We ran EAM (force field) on Ti4Co16Cu3Ni (#215) and found that its volume is 12.6 Å³/atom.

We ran r2SCAN on SiCo3Ge2 (#191) and found that its volume is 13.1 Å³/atom.